[r2SCAN] elemental ruthenium (space group P63/mmc, no. 194), free-standing (0001) slab, 0.64 nm thick,, thickness: 3 atomic layers, adsorbate: N (ordered, top side only), coverage: 7.9 atoms/nm²: separation of atomic planes 1 and 2 from the top after relaxation = 2.137 Å, separation of atomic planes 2 and 3 from the top after relaxation = 2.078 Å
[r2SCAN] tungsten monocarbide (space group P-6m2, no. 187), free-standing (11-20) slab, 0.73 nm thick,, 5-layer slab (remark: magnetic here, unlike the bulk, perhaps spuriously): separation of atomic planes 1 and 2 from the top after relaxation = 1.312 Å, separation of atomic planes 2 and 3 from the top after relaxation = 1.468 Å, separation of atomic planes 3 and 4 from the top after relaxation = 1.468 Å
[r2SCAN] nickel monosilicide (space group Pnma, no. 62), free-standing (001) slab, 0.84 nm thick,, 12-atomic-layer slab, Si-terminated on both sides, unrelaxed spacing of 0.59 Å to the subsurface Ni layer, ordered Cl adlayer of 5.9 atoms/nm² on the top surface: separation of atomic planes 1 and 2 from the top after relaxation = 0.649 Å, separation of atomic planes 2 and 3 from the top after relaxation = 0.583 Å, separation of atomic planes 3 and 4 from the top after relaxation = 0.470 Å
[r2SCAN] ruthenium monoaluminide (space group Pm-3m, no. 221), free-standing (110) slab, 1.05 nm thick,, thickness: 5 atomic layers, adsorbate: O (ordered, top side only), coverage: 7.9 atoms/nm² (remark: magnetic here, unlike the bulk, perhaps spuriously): separation of atomic planes 1 and 2 from the top after relaxation = 2.179 Å, separation of atomic planes 2 and 3 from the top after relaxation = 2.115 Å, separation of atomic planes 3 and 4 from the top after relaxation = 2.110 Å
[r2SCAN] nickel monoaluminide (space group Pm-3m, no. 221), free-standing (111) slab, 0.74 nm thick,, 9 atomic layers, Al-terminated on both sides, ordered Cl adlayer of 7.1 atoms/nm² on the top surface: separation of atomic planes 1 and 2 from the top after relaxation = 1.046 Å, separation of atomic planes 2 and 3 from the top after relaxation = 0.496 Å, separation of atomic planes 3 and 4 from the top after relaxation = 0.957 Å
[r2SCAN] cobalt disilicide (space group Fm-3m, no. 225), free-standing (100) slab, 1.24 nm thick,, 9 atomic layers, Si-terminated on both sides, ordered F adlayer of 7.1 atoms/nm² on the top surface: separation of atomic planes 1 and 2 from the top after relaxation = 1.230 Å, separation of atomic planes 2 and 3 from the top after relaxation = 1.385 Å, separation of atomic planes 3 and 4 from the top after relaxation = 1.317 Å
[r2SCAN] dinickel silicide (space group Pnma, no. 62), free-standing (100) slab, 0.49 nm thick,, atomic layers: 12, termination: Ni on both faces, as-cut spacing to next Ni layer: 0.63 Å: separation of atomic planes 1 and 2 from the top after relaxation = 0.911 Å, relaxed interlayer distance between layers 2 and 3 from the top (negative because their order is reversed) = -0.367 Å, separation of atomic planes 3 and 4 from the top after relaxation = 0.113 Å
[r2SCAN] titanium(III) nitride (space group Fm-3m, no. 225), free-standing (100) slab, 0.64 nm thick,, thickness: 3 atomic layers, adsorbate: Cl (ordered, top side only), coverage: 5.6 atoms/nm²: separation of atomic planes 1 and 2 from the top after relaxation = 2.117 Å, separation of atomic planes 2 and 3 from the top after relaxation = 2.100 Å
[r2SCAN] MoSi2 (space group I4/mmm), free-standing 1.17 nm thick (001) film, 9 atomic layers, both faces Si-terminated and cut 1.29 Å above the next Mo layer: separation of atomic planes 1 and 2 from the top after relaxation = 1.208 Å, separation of atomic planes 2 and 3 from the top after relaxation = 1.283 Å, separation of atomic planes 3 and 4 from the top after relaxation = 1.300 Å
[r2SCAN] NbAs (space group I41md), free-standing 1.13 nm thick (112) film, 10 atomic layers, unlike faces with the top one Nb-terminated (remark: magnetic here, unlike the bulk, perhaps spuriously): relaxed interlayer distance between layers 1 and 2 from the top (negative because their order is reversed) = -0.073 Å, separation of atomic planes 2 and 3 from the top after relaxation = 2.056 Å, separation of atomic planes 3 and 4 from the top after relaxation = 0.501 Å
[r2SCAN] PtSi (space group Pnma), free-standing 0.54 nm thick (010) film, 3 atomic layers: separation of atomic planes 1 and 2 from the top after relaxation = 1.679 Å, separation of atomic planes 2 and 3 from the top after relaxation = 1.679 Å
[PBEsol] cobalt metal (space group Fm-3m, no. 225), free-standing (111) slab, 2.2 nm thick,, 11-layer slab: separation of atomic planes 1 and 2 from the top after relaxation = 1.935 Å, separation of atomic planes 2 and 3 from the top after relaxation = 2.035 Å, separation of atomic planes 3 and 4 from the top after relaxation = 1.983 Å